Computed values

| formula | space group | system | functional | remark | result |
|---|---|---|---|---|---|
| Na2PtS2 | Cmc21 | holes | r2SCAN with spin–orbit coupling | The undoped crystal's own electrons and holes change the coefficient by 10 μV/K or more up to 10¹⁸ per cm³ at 900 K, and the second set's often at heavier doping and lower temperature too. Those values hang on the gap, and on giving electrons and holes the same relaxation time. r2SCAN usually makes a gap too narrow. HSE06 gives these bands a gap of 2.26 eV | thermoelectric power at 900 K and a carrier density of 1e+18 cm⁻³ 789 uV/K; thermoelectric power at 900 K and a carrier density of 1e+19 cm⁻³ 634 uV/K; thermoelectric power at 900 K and a carrier density of 1e+20 cm⁻³ 436 uV/K; thermoelectric power at 900 K and a carrier density of 1e+21 cm⁻³ 237 uV/K |
| Ca2Sb2O7 | Imma | electrons | HSE06 with spin–orbit coupling | - | thermoelectric power at 900 K and a carrier density of 1e+18 cm⁻³ -498 uV/K; thermoelectric power at 900 K and a carrier density of 1e+19 cm⁻³ -303 uV/K; thermoelectric power at 900 K and a carrier density of 1e+20 cm⁻³ -128 uV/K |
| hexagonal YZn3N3 (yttrium zinc nitride) | No. 194 | holes | HSE06 with spin–orbit coupling | - | thermoelectric power at 900 K and a carrier density of 1e+18 cm⁻³ 684 uV/K; thermoelectric power at 900 K and a carrier density of 1e+19 cm⁻³ 486 uV/K; thermoelectric power at 900 K and a carrier density of 1e+20 cm⁻³ 289 uV/K; thermoelectric power at 900 K and a carrier density of 1e+21 cm⁻³ 102 uV/K |
| orthorhombic C5H7O2Tl (thallium acetylacetonate) | No. 45 | electrons | r2SCAN with spin–orbit coupling | - | thermoelectric power at 900 K and a carrier density of 1e+18 cm⁻³ -724 uV/K; thermoelectric power at 900 K and a carrier density of 1e+19 cm⁻³ -525 uV/K; thermoelectric power at 900 K and a carrier density of 1e+20 cm⁻³ -328 uV/K; thermoelectric power at 900 K and a carrier density of 1e+21 cm⁻³ -142 uV/K |